Simulation summary

FePt2Ni in P4/mmm was studied in DFT-PBEsol, where its energy of formation equals -0.19 eV per atom.

Within optPBE-vdW, AsLa2O2PPd2 in P4mm, tetragonal is found to have an energy of formation of -2.02 eV per atom.